DFT results

MACE-MPA-0 (machine-learned potential) run on NbTi3O8 (Pmm2), -2.4% biaxial strain in the (010) plane finished: energy relative to the unstrained cell = 10.17 meV/atom, mean in-plane stress, positive in tension = -3.828 GPa
r2SCAN+D3(BJ)-ATM run on Ba3ZrTi2O9 (Amm2), -1% biaxial strain in the (001) plane finished: energy relative to the unstrained cell = 3.109 meV/atom, mean in-plane stress, positive in tension = -3.763 GPa
DFT (PBEsol) run on Ga2InBAs4 (Pm), +2.4% biaxial strain in the (001) plane finished: energy relative to the unstrained cell = 11.60 meV/atom, mean in-plane stress, positive in tension = 3.449 GPa
SevenNet-l3i5 (machine-learned potential) run on SrAuBi (P6_3/mmc, #194), biaxial ε_∥ = +1%, (10-10) plane finished: energy relative to the unstrained cell = 0.811 meV/atom, mean in-plane stress, positive in tension = 0.414 GPa
PET-OMat-S (machine-learned potential) run on TaNbP2 (P-6m2, #187), biaxial ε_∥ = +0.75%, (0001) plane finished: energy relative to the unstrained cell = 1.858 meV/atom, mean in-plane stress, positive in tension = 2.458 GPa
MACE-MPA-0 (machine-learned potential) run on Ag2BiO3 (Pc), +2.25% shear strain between [100] and [010] finished: energy relative to the unstrained cell = 0.356 meV/atom, shear stress = 0.316 GPa
EAM (force field) run on Ta2W3 (Fmmm, #69), biaxial ε_∥ = +2.4%, (010) plane finished: energy relative to the unstrained cell = 24.09 meV/atom, mean in-plane stress, positive in tension = 9.247 GPa
PET-OMat-S (machine-learned potential) run on zincblende BP, -1.5% uniaxial deformation along [111] finished: energy relative to the unstrained cell = 3.253 meV/atom, uniaxial stress, positive in tension = -5.840 GPa